Calculated properties

The reaction O-[C5H15N2Si]* + MoO2Cl2 → O-MoO2Cl* + [C5H15N2Si]Cl at a full inhibitor layer of tris(dimethylamino)(methyl)silane (bound by SiMe(NMe2)3 + H* → SiC5H15N2* + C2H7N; 1.8 per nm²), less one molecule per cell, on a-Al<sub>2</sub>O<sub>3</sub> (7.2 OH/nm²) (cell footprint 1.11 nm²) was studied in r2SCAN+rVV10 (remark: an unconfirmed saddle; one patch of a glass that a learned potential made; the slab has a lower form), where its Bader charge of the reacting O atom at the transition state equals -1.32 e, its Bader charge of the reacting Si atom at the transition state equals 3.07 e, its Bader charge of the reacting Mo atom at the transition state equals 2.59 e and its Bader charge of the reacting Cl atom at the transition state equals -0.77 e.
The etch step *HfCl3 + *O + HF(g) + HF(g) → *HfCl3-F + *O-H + HF(g) (HF splitting its H-F bond over HfCl3 and O, with a second HF as the proton's relay) on chlorinated monoclinic HfO<sub>2</sub>(-111) holding 2.3 terminal Cl atoms and 6.9 bridging Cl atoms per nm² (simulation cell with a 1.31 nm² cross-section parallel to the surface) was studied in r2SCAN+rVV10 (remark: includes the strain of a crowded layer), where its Bader charge of the reacting O atom at the transition state equals -1.36 e and its Bader charge of the reacting Hf atom at the transition state equals 2.68 e.
The reaction CoCp(CO)2 → Co(C5H5)(CO)* + CO (CoCp(CO)2 = dicarbonyl(cyclopentadienyl)cobalt) on methylated amorphous SiO2 (a model of SiOCH), with 2.8 Si-CH3 and 1.4 OH per nm² (1.45 nm² cell) was studied in r2SCAN+rVV10 (remark: one patch of a glass that a learned potential made; the slab may have a lower form), where its Bader charge of the reacting O atom at the transition state equals -1.45 e, its Bader charge of the reacting Co atom at the transition state equals 0.79 e and its Bader charge of the reacting C atom at the transition state equals 0.94 e.
The reaction RuO4 → RuO3* + O* at a full inhibitor layer of CF3COOH (bound by CF3COOH → C2O2F3* + ½ H2; 6.3 per nm²), less one molecule per cell, on bare Ru(0001) slab (cell footprint 1.57 nm²) was studied in r2SCAN+rVV10 (remark: the inhibitors move aside, over an unknown barrier), where its Bader charge of the reacting O atom at the transition state equals -0.93 e.
Within r2SCAN+rVV10, the reaction O-H* + Ru(EtCp)2 → O-Ru(EtCp)* + EtCpH (Ru(EtCp)2 = bis(ethylcyclopentadienyl)ruthenium) at a full inhibitor layer of bis(dimethylamino)dimethylsilane (bound by SiMe2(NMe2)2 + H* → SiC4H12N* + C2H7N; 2.3 per nm²), less one molecule per cell, on hydroxylated m-ZrO<sub>2</sub>(-111) with 4.5 bridging OH/nm² (cell footprint 1.33 nm²) is found to have a Bader charge of the reacting O atom at the transition state of -1.20 e, a Bader charge of the reacting H atom at the transition state of 0.40 e, a Bader charge of the reacting Ru atom at the transition state of 0.79 e and a Bader charge of the reacting C atom at the transition state of -0.21 e.